Computed values

Calculations on ZrAgGe2 [P4/nmm] with DFT (PBEsol) yield a bulk modulus of 122 GPa.

Calculations on TaTiB4 [Pmmm] (1 + 1 superlattice) with DFT (PBEsol) yield a bulk modulus of 294 GPa.

Calculations on Cs6Au2IBr3 [C2] with DFT (PBEsol) yield a bulk modulus of 11 GPa.

With HSE12, we obtain for MgCd3SeSTe2 [Pm] a bulk modulus of 47 GPa.

Calculations on Ta5Mo [Cmmm] with DFT (PBEsol) yield a bulk modulus of 217 GPa.

With DFT (r2SCAN), we obtain for Sc3Te [Cmcm] a bulk modulus of 69 GPa.

Calculations on Ge7C [Cm] with SevenNet-0 (machine-learned potential) (remark: doubtful: it relaxed to a cell whose proportions differ from the given one's by over 8%) yield a bulk modulus of 58 GPa.

With MACE-MPA-0 (machine-learned potential), we obtain for Ni4InSb [C2/m] a bulk modulus of 130 GPa.

With hybrid DFT (HSE06), we obtain for Ba2NiSi3 [Pmm2] a bulk modulus of 62 GPa.

With MACE-MPA-0 (machine-learned potential), we obtain for Ru2Cu3 [I4/mmm] a bulk modulus of 181 GPa.

With hybrid DFT (HSE06), we obtain for Ca3SbIBr2 [P4/mmm] a bulk modulus of 31 GPa.

With DFT (PBEsol), we obtain for Cd2HgZnS4 [Pmm2] a bulk modulus of 64 GPa.

Calculations on Cd4SnSiO8 [I-4] with MACE-MPA-0 (machine-learned potential) yield a bulk modulus of 69 GPa.

With hybrid DFT (HSE06), we obtain for PbSWO6 [P3] a bulk modulus of 39 GPa.

With DFT (PBEsol), we obtain for CoPd3Ni4 [P4/mmm] a bulk modulus of 216 GPa.

Calculations on NiNb2O6 [C2/m] with DFT (PBEsol) yield a bulk modulus of 118 GPa.

With DFT (PBEsol), we obtain for Ta4Pd5Pt [Cmmm] a bulk modulus of 224 GPa.

With DFT (PBEsol), we obtain for Zr4InO2S [P-6m2] a bulk modulus of 159 GPa.

With PET-OMAD-S (machine-learned potential), we obtain for HfWTiN3 [P-3m1] a bulk modulus of 293 GPa.

With MACE-MPA-0+D3(BJ) (machine-learned potential), we obtain for Cs3Au2Cl [Immm] a bulk modulus of 12 GPa.

Calculations on HfIrSn [F-43m] with DFT-LDA yield a bulk modulus of 179 GPa.

Calculations on LaCo2SnSi [I4mm] with PET-OMat-S (machine-learned potential) yield a bulk modulus of 96 GPa.

With BEEF-vdW, we obtain for NiRhAl2 [P4/mmm] a bulk modulus of 170 GPa.

Calculations on CuPd2 [I4/mmm] with DFT (PBEsol) yield a bulk modulus of 191 GPa.

With MACE-MPA-0 (machine-learned potential), we obtain for LaRh2Zn4 [I4/mmm] a bulk modulus of 105 GPa.

Calculations on BeLi2Br4 [I-42m] with PET-OMAD-S (machine-learned potential) yield a bulk modulus of 13 GPa.

With MACE-MPA-0 (machine-learned potential), we obtain for RuMo3C2N2 [P-3m1] a bulk modulus of 354 GPa.

Calculations on MgSnN2 [I-42d] with DFT (PBEsol) yield a bulk modulus of 128 GPa.

With PET-OMAD-S (machine-learned potential), we obtain for Zr2InN [R-3m] a bulk modulus of 127 GPa.

Calculations on MgZrZn [P4/nmm] with N12 yield a bulk modulus of 75 GPa.

Calculations on HfTiAl6 [P-6m2] with DFT (PBEsol) yield a bulk modulus of 108 GPa.

Calculations on Li2BaCaSb2 [P-3m1] with DFT (PBEsol) yield a bulk modulus of 37 GPa.